r2SCAN run on Ba10CuB5N12 in #121 finished: bulk modulus K = 70 GPa